Calculated properties

monoclinic PdTiZr₂Te₈ [Pm], isolated sheet, 1L | optB88-vdW (remark: doubtful: it includes the strain energy of another functional's geometry) | formation energy: -0.57 eV per atom
CdBiAsO5 [P-1] | MACE-MPA-0 (machine-learned potential) | formation energy: -1.46 eV per atom
Pd5SnSe2 [I4/mmm], sheet, 1 layer | r2SCAN+D3(BJ) | formation energy: -0.34 eV per atom
hexagonal InPdBa [P6̄2m] | r2SCAN+D3(BJ) (remark: doubtful: it includes the strain energy of another functional's geometry) | formation energy: -0.63 eV per atom
orthorhombic ZnAg₂Sc [Cmcm] | SG4 (remark: doubtful: it includes the strain energy of another functional's geometry) | formation energy: -0.21 eV per atom
monoclinic InAl₃La₄Se₈ [Cm] | TM (remark: doubtful: it includes the strain energy of another functional's geometry) | formation energy: -1.41 eV per atom
tetragonal AlZn₄Sc₅ [P4/mmm] | r2SCAN+rVV10 | formation energy: -0.44 eV per atom
Ti4Cu2O [Fd-3m] | LDA (remark: doubtful: it includes the strain energy of another functional's geometry) | formation energy: -1.02 eV per atom
BaCaZn2Sn2 [P-3m1] | HSE06 (remark: doubtful: it includes the strain energy of another functional's geometry) | formation energy: -0.56 eV per atom
Cd4SnSe5 [I4/mmm] | PET-MAD-S 1.6 (machine-learned potential) | formation energy: -0.61 eV per atom
Sc3ZnAl2 [P4/mmm] | r²SCAN | formation energy: -0.48 eV per atom
YInV2O8 [I-4m2] | HSE06 | formation energy: -2.59 eV per atom